compound & symmetry & system & method & remark & result \\
\hline
tetragonal VFe2Co & P4/mmm & -0.75% strain applied along the [100] axis & LDA & doubtful & density of states within about 0.2 eV of the Fermi energy 1.059 states/eV per atom; Fermi velocity averaged over the Fermi surface 2.055 10⁵ m/s; DOS spin polarization near EF -65.56 %; largest on-site spin moment 1.651 Bohr magnetons \\
rock-salt germanium carbide & - & -3% biaxial strain parallel to (001) & WC & - & density of states within about 0.2 eV of the Fermi energy 0.394 states/eV per atom; Fermi velocity averaged over the Fermi surface 6.806 10⁵ m/s \\
rutile iridium oxide & - & -0.75% biaxial strain parallel to (001) & LAK & - & density of states within about 0.2 eV of the Fermi energy 0.468 states/eV per atom \\
Zr2Ag & I4/mmm & at 1.5 GPa & WC & - & density of states within about 0.2 eV of the Fermi energy 0.665 states/eV per atom; Fermi velocity averaged over the Fermi surface 4.112 10⁵ m/s \\
cubic ordered Na0.5Rb0.5Au & Fm-3m & - & PBEsol & - & density of states within about 0.2 eV of the Fermi energy 0.076 states/eV per atom; Voigt–Reuss–Hill shear modulus 3.50 GPa; Young's modulus E in the Hill approximation 10.15 GPa; C11 39.44 GPa; C12 30.98 GPa; C44 3.09 GPa \\
rhombohedral Ru3Rh & R-3m & - & PBE & - & density of states within about 0.2 eV of the Fermi energy 1.090 states/eV per atom; Fermi velocity averaged over the Fermi surface 5.481 10⁵ m/s; direction-averaged Drude plasma frequency 8.816 eV; bare in-plane plasma frequency ωp,ab 9.352 eV; Drude ħω_p (c-axis component) 7.633 eV; directionally averaged resistivity–mean free path product 4.216 10⁻¹⁶ Ω m² \\
FeSi & Pm-3m & - & LAK & doubtful & density of states within about 0.2 eV of the Fermi energy 0.098 states/eV per atom \\
Cu (copper) & - & (001) in-plane biaxial strain of +2%, no out-of-plane cell relaxation & revPBE & - & density of states within about 0.2 eV of the Fermi energy 0.301 states/eV per atom; Fermi velocity averaged over the Fermi surface 10.89 10⁵ m/s \\